formula  space group  case  functional  remark  bulk modulus [GPa]
BiSn<sub>2</sub>Au<sub>4</sub>Sb  Cccm, #66  -  PET-MAD-S 1.6 (machine-learned potential)  -  82
In<sub>3</sub>Ag<sub>13</sub>  Amm2, #38  -  MACE-MPA-0 (machine-learned potential)  -  72
CoP<sub>2</sub>O<sub>6</sub>  P-31m, #162  -  DFT-PBEsol  not the ground state  203
GaS<sub>2</sub>  P-1, #2  -  BEEF-vdW  -  17
SrPdSi2  Cmcm  -  SevenNet-0 (machine-learned potential)  -  73
AlCu<sub>2</sub>Ag  P4/mmm, #123  -  DFT-PBEsol  -  138
Al<sub>2</sub>Co<sub>2</sub>PtFeTi<sub>2</sub>  P-4m2, #115  -  DFT-PBEsol  -  203
BaHOBr  P6<sub>3</sub>mc, #186  constrained to the SrHOBr lattice  DFT-r2SCAN  -  58